DFT-HSE06 run on a-Al2O3-Ta2O5-La2O3 (molar ratio 35:35:30) (remark: a learned potential made the glass) finished: calculated band gap including tail states = 5.18 eV
r2SCAN with HSE06's shift run on amorphous Si21Ge12Te38Se29 (remark: a learned potential made the glass; this method failed a lab check: Tauc gap, between like materials) finished: calculated Tauc-plot optical bandgap = 1.08 eV
DFT-r2SCAN run on Co42Fe42Ta16 amorphous alloy (remark: a learned potential made the glass) finished: ρ = 10.30 g/cm^3, ⟨CN⟩ = 12.7, mean bond length = 2.616 Å, formation energy E_f = 0.0610 eV/atom
r2SCAN+rVV10 run on a-CaO-SiO2-B2O3-Al2O3 (molar ratio 42:34.6:13.6:9.9) (remark: a learned potential made the glass) finished: ρ = 2.747 g/cm^3, E = 72.8 GPa, average cation CN = 4.68, mean bond length = 1.982 Å, formation energy E_f = -3.09 eV/atom